Computed values

HfTiSi2 in Pmn21, (100) surface, 7.4 Å film by r2SCAN → density of states within about 0.2 eV of the Fermi level 0.522 states/eV per atom